{"compound": "Mg2Pd3Zn", "space_group": "P4/mmm, #123", "method": "DFT-r2SCAN", "(ρλ)_c [10⁻¹⁶ Ω m²]": 9.830}
{"compound": "BaRh2Cu", "space_group": "R-3m, #166", "method": "DFT-PBEsol", "remark": "doubtful: two programs disagree under PBEsol", "(ρλ)_c [10⁻¹⁶ Ω m²]": 559.3}
{"compound": "BaCuGaGe2", "space_group": "I-4m2, #119", "system": "at the lattice parameters of BaAgGaGe2", "method": "DFT-r2SCAN", "(ρλ)_c [10⁻¹⁶ Ω m²]": 41.72}
{"compound": "Hf2Ru3Ni", "space_group": "R-3m, #166", "method": "DFT-r2SCAN", "(ρλ)_c [10⁻¹⁶ Ω m²]": 12.33}